Simulation summary

| crystal | symmetry | functional | result | lab value |
|---|---|---|---|---|
| Mg$_7$SiN$_6$ | Ibam, orthorhombic | HSE | computed minimum direct energy gap 2.97 eV; computed E$_g$ (with SOC) 2.80 eV | - |
| C7H4AgNO5 | P21/c | r2SCAN+rVV10 | computed minimum direct energy gap 2.37 eV | - |
| C$_{11}$H$_{16}$Cu$_3$N$_6$OS$_3$ | P$\bar{1}$, triclinic | HSE | computed minimum direct energy gap 2.22 eV | - |
| In$_2$Te$_3$ (indium telluride) | Cc, monoclinic | HSE | computed minimum direct energy gap 1.21 eV; computed E$_g$ (with SOC) 1.02 eV; computed lowest direct energy gap with spin–orbit effects 1.02 eV | In2Te3 (F-43m): smallest direct gap 1.14 eV (298 K); In2Te3 (high-temperature, sphalerite, F-43m): band gap 1.04 eV (298 K) |
| C$_{21}$H$_{40}$N$_8$O$_{11}$ | P1, triclinic | HSE | computed minimum direct energy gap 5.94 eV; computed E$_g$ (with SOC) 5.94 eV | - |
| La3YCu2O8 | P4mm | r²SCAN | computed minimum direct energy gap 0.66 eV | - |
| BiIn$_2$Se$_4$I | Pnma, orthorhombic | HSE | computed minimum direct energy gap 2.19 eV; computed E$_g$ (with SOC) 1.75 eV; computed lowest direct energy gap with spin–orbit effects 1.78 eV | - |
| Cs$_2$CuBr$_4$ (cesium copper bromide) | Pnma, orthorhombic | HSE | computed minimum direct energy gap 1.92 eV | - |
| AgMgNiF$_6$ (silver magnesium nickel fluoride) | C2/c, monoclinic | HSE | computed minimum direct energy gap 2.09 eV | - |
| CsKPo | P4/nmm, tetragonal | HSE | computed minimum direct energy gap 2.20 eV; computed E$_g$ (with SOC) 1.54 eV; computed lowest direct energy gap with spin–orbit effects 1.54 eV | - |
| Rb$_2$Yb$_2$BiP (rubidium ytterbium bismuth phosphide) | P4mm, tetragonal | HSE | computed minimum direct energy gap 1.36 eV; computed E$_g$ (with SOC) 0.86 eV; computed lowest direct energy gap with spin–orbit effects 0.89 eV | - |
| Ba6Y2Fe4O15 | P2/c | r2SCAN+U | computed minimum direct energy gap 2.99 eV | - |
| SrGeTe$_3$ | P2$_1$/c, monoclinic | HSE | computed minimum direct energy gap 0.95 eV; computed E$_g$ (with SOC) 0.83 eV; computed lowest direct energy gap with spin–orbit effects 0.83 eV | - |
| Cs$_3$LuV$_2$O$_8$ (cesium lutetium vanadium oxide) | P2$_1$/m, monoclinic | r²SCAN | computed minimum direct energy gap 3.80 eV | - |
| Fr2TcF6 | Fm-3m | r²SCAN | computed minimum direct energy gap 4.22 eV; computed E$_g$ (with SOC) 2.78 eV | - |
| K$_3$BiCl$_6$ (potassium bismuth chloride) | P2$_1$/c, monoclinic | HSE | computed minimum direct energy gap 5.20 eV; computed E$_g$ (with SOC) 3.95 eV; computed lowest direct energy gap with spin–orbit effects 4.00 eV | - |
| LaAg(CO$_3$)$_2$ | C2/c, monoclinic | r²SCAN | computed minimum direct energy gap 3.69 eV | - |
| Cs$_3$TlCo$_2$F$_8$ (cesium thallium cobalt fluoride) | P$\bar{3}$m1, trigonal | HSE | computed minimum direct energy gap 5.11 eV; computed E$_g$ (with SOC) 5.00 eV | - |
| TiP$_2$S$_6$ | P4$_2$/m, tetragonal | HSE | computed minimum direct energy gap 2.00 eV; computed E$_g$ (with SOC) 1.85 eV | - |
| C$_{12}$H$_8$ClNO$_5$S | P$\bar{1}$, triclinic | HSE | computed minimum direct energy gap 3.22 eV; computed E$_g$ (with SOC) 3.22 eV | - |
| KMnCrCl6 | P-31c | HSE | computed minimum direct energy gap 3.36 eV | - |
| RbLuP$_2$S$_6$ | P$\bar{1}$, triclinic | HSE | computed minimum direct energy gap 3.72 eV; computed E$_g$ (with SOC) 3.64 eV | - |
| PaPuSe$_4$ (protactinium plutonium selenide) | P4/mmm, tetragonal | HSE | computed minimum direct energy gap 1.12 eV | - |
| C30H24N6 | P-1 | HSE | computed minimum direct energy gap 2.57 eV; computed E$_g$ (with SOC) 2.54 eV | - |
| YBiCr$_2$O$_6$ (yttrium bismuth chromium oxide) | R3, rhombohedral | HSE | computed minimum direct energy gap 3.64 eV; computed E$_g$ (with SOC) 3.17 eV | - |
| Tl2Cu2ZrSe4 | C2/m | HSE | computed minimum direct energy gap 0.77 eV; computed E$_g$ (with SOC) 0.74 eV; computed lowest direct energy gap with spin–orbit effects 0.74 eV | - |
| Cs2NiIrO6 | P-3m1 | HSE | computed minimum direct energy gap 2.20 eV | - |
| Na$_4$(SeO$_4$)$_2$·3H$_2$O | Fdd2, orthorhombic | HSE | computed minimum direct energy gap 5.94 eV; computed E$_g$ (with SOC) 5.94 eV | - |
| Fe$_2$OBr$_3$ | C2/m, monoclinic | HSE | computed minimum direct energy gap 1.73 eV | - |
| Na$_4$SrAs$_2$ (sodium strontium arsenide) | R$\bar{3}$m, rhombohedral | HSE | computed minimum direct energy gap 1.16 eV; computed E$_g$ (with SOC) 1.10 eV | - |
| Ba$_2$GaGeP | P2$_1$/m, monoclinic | HSE | computed minimum direct energy gap 0.63 eV; computed E$_g$ (with SOC) 0.36 eV; computed lowest direct energy gap with spin–orbit effects 0.65 eV | - |
| Tc$_2$O$_7$ (technetium oxide) | Pbca, orthorhombic | r2SCAN+rVV10 | computed minimum direct energy gap 2.99 eV | - |